[r²SCAN] In1 Mg1 O2 (space group P42/mmc, #131): density = 5.07 g/cm³, energy above competing phases = 325 meV/atom, cohesive energy = 4.38 eV/atom
[r²SCAN] MgCr2C (space group P-3m1): density = 4.32 g/cm³, cohesive energy = 3.99 eV/atom, states at Fermi level = 0.048 per eV per atom
[r²SCAN] Fe8 Ga3 Si1 V4 (space group Pm-3m, #221): density = 7.77 g/cm³, energy above competing phases = 26 meV/atom, cohesive energy = 4.54 eV/atom, states at Fermi level = 0.40 per eV per atom
[r²SCAN] FeCo4Ge (space group C2/m): density = 8.78 g/cm³, energy above competing phases = 89 meV/atom, cohesive energy = 4.62 eV/atom, states at Fermi level = 0.72 per eV per atom
[r2SCAN+rVV10] Ga2 O3 Sn2 (space group Cmm2, #35): density = 6.08 g/cm³, energy above competing phases = 435 meV/atom, cohesive energy = 4.18 eV/atom, states at Fermi level = 0.10 per eV per atom
[r²SCAN] Cu1 In5 Sr1 (space group I4mm, #107): density = 6.76 g/cm³, energy above competing phases = 15 meV/atom, cohesive energy = 2.82 eV/atom, states at Fermi level = 0.26 per eV per atom
[r²SCAN] Ca2LuY2Co5C5 (space group Pmmm): density = 5.65 g/cm³, energy above competing phases = 89 meV/atom, cohesive energy = 5.43 eV/atom, states at Fermi level = 0.47 per eV per atom
[r2SCAN+rVV10] B6 Ca1 Li2 Te2 (space group Cm, #8): density = 3.48 g/cm³, cohesive energy = 4.91 eV/atom
[r²SCAN] La4Zn5P (space group P2/m): density = 6.17 g/cm³, energy above competing phases = 46 meV/atom, cohesive energy = 3.27 eV/atom, states at Fermi level = 0.79 per eV per atom
[r2SCAN+rVV10] bismuth telluride (space group C2/m, #12), non-spin-polarized: density = 7.55 g/cm³, cohesive energy = 2.77 eV/atom; vs measured: Bi2Te3 (R-3m): cohesive energy = 2.34 eV per atom (heats of formation); Bi2Te3 (rhombohedral, R-3m): density = 7.85 g/cm³
[r²SCAN] Zn2ZrGeN4 (space group Pc): density = 6.14 g/cm³, energy above competing phases = 28 meV/atom, cohesive energy = 4.66 eV/atom
[r²SCAN] Be2 F1 N1 O2 Si1 (space group P21/m, #11): density = 2.93 g/cm³, cohesive energy = 5.96 eV/atom